Ba6ZrS8 [Fm-3m, No. 225] by r²SCAN → bulk modulus 43 GPa